First-principles data

MACE-MPA-0 (machine-learned potential) gives WNi₃ (space group P4/mmm) a bulk modulus of 223 GPa.
DFT (r2SCAN) gives Mn2Co2SiGe (space group P-6m2) (1 + 1 superlattice) (remark: doubtful) a formation energy of -0.3 eV/atom.
DFT (r2SCAN) predicts that Ti₆TeS (space group Amm2) ((1,1) superlattice) has a volume of 17 Å³/atom.
r²SCAN-L predicts that TaRh2Ni (space group Amm2) has a theoretical band gap of 0.0 eV.
DFT (PBEsol) predicts that Rh6FeIr (space group P-6m2) (1 + 1 superlattice) has a density of states within about 0.4 eV of the Fermi level of 1.246 states/eV per atom, a spin polarisation near the Fermi level of 11.87 % and a largest spin moment on one atom of 3.012 μB.
PBEsol+D3(BJ) predicts that SnS₂ (tin(IV) sulfide) (space group I4̄2d) has a hole mass (harmonic mean over directions) of 0.683 m_e.
HSE06+BSE gives Ba2ZrPbO6 (space group C2/m) a refractive index at 589 nm with excitons of 2.258.
DFT (LDA) predicts that ZnSiSbAs (space group C2) ((3,3) superlattice) (remark: doubtful: it includes the strain energy of another functional's geometry) has a formation energy of 0.0 eV/atom.
vdW-DF-cx gives PtAuAl (space group Cmmm) (1 + 1 superlattice) a formation energy of -0.6 eV/atom.
DFT (LDA) predicts that BaSr3In4As4 (space group I4mm) has a density of states within about 0.4 eV of the Fermi level of 0.325 states/eV per atom.
DFT (PBEsol) gives SrLaCuSTe2 (space group Cmcm) a hole mass (harmonic mean over directions) of 0.441 m_e.
GLLB-SC predicts that zinc-blende germanium carbide has an electron effective mass of 0.33 m_e.